Calculated properties

DFT (r2SCAN) predicts that a Zn atom (bonded to 4 O; 3.95 Å from the defect) at an O vacancy (charge 0; the missing O was bonded to 2 In and 2 Zn; nearest metals Zn at 1.7 Å, In at 1.9 Å, In at 2.1 Å, Zn at 2.6 Å and Zn at 3.2 Å) in InGaZnO4 (amorphous, quench rate = 270 K/ps) (remark: such values missed their lab check; a learned potential made the glass) has a quadrupole coupling C_Q of ⁶⁷Zn of 30.6 MHz and a field-gradient asymmetry η of 0.46.